First-principles data

crystal, symmetry, case, functional, work function [eV]
Pt2BeGa2, P-3m1, (01-11) surface, DFT-PBEsol, 4.72
(10-11)-oriented PbBa2SbO6 surface, R-3, -, DFT (r2SCAN), 3.51
(114)-oriented CuTaSi surface, I4/mmm, -, DFT (r2SCAN), 4.52
(101)-oriented PdMg5Si surface, P4/mmm, -, DFT (r2SCAN), 3.36